DFT results

HSE06 hybrid DFT run on SrCeN2 in R-3m, neutral H interstitial defect (H(i)), 28-atom cell, from the pure elements (remark: doubtful: it includes the strain energy of another functional's geometry) finished: formation energy E_f = 0.7 eV